[HISS] an O vacancy with 2 N in place of 2 O beside it near the interface of Al2O3 on Al0.25Ga0.75N(0001), 0.8 Å into the amorphous Al2O3 from interface 1, the Ga face, (0001), of Al0.25Ga0.75N against Al2O3 (remark: one site in one model; a metastable level in HSE06; the same calculation in HSE06 missed its lab check): thermodynamic charge-state transition energy (+3/+2) from the valence band top of Al0.25Ga0.75N = 1.33 eV, thermodynamic charge-state transition energy (0/-1) from the valence band top of Al0.25Ga0.75N = 3.94 eV, thermodynamic charge-state transition energy (-1/-2) from the valence band top of Al0.25Ga0.75N = 4.02 eV
[r2SCAN] an N vacancy near the interface of SiO2 on the polar faces of Al0.25Ga0.75N, 5.9 Å into the Al0.25Ga0.75N from interface 2, the N face, (000-1), of Al0.25Ga0.75N against SiO2, at a site bonded to 2 Al + 2 Ga (remark: one site in one model; one charge is only metastable; the same calculation in HSE06 missed its lab check): thermodynamic charge-state transition energy (0/-1) from the valence band top of Al0.25Ga0.75N = 2.92 eV
[HSE06] an N dangling bond (backed by two Ga and one Al) with added F near the interface of Si3N4 on the polar faces of Al0.25Ga0.75N, 1.0 Å into the Al0.25Ga0.75N from interface 2, the N face, (000-1), of Al0.25Ga0.75N against Si3N4 (remark: one site in one model; a lower structure may be missing; the passivant doesn't stay bonded at the defect; the defect moves or rebonds away from this site; a nearby site is lower; a lower state of another sort isn't counted; its depth differs with its charge; this method missed its lab check): thermodynamic charge-state transition energy (0/-1) from the valence band top of Al0.25Ga0.75N = 1.37 eV